At the r2SCAN level, Lu<sub>4</sub>Zr<sub>3</sub>O<sub>12</sub> (P1, No. 1) shows a bulk modulus of 185 GPa.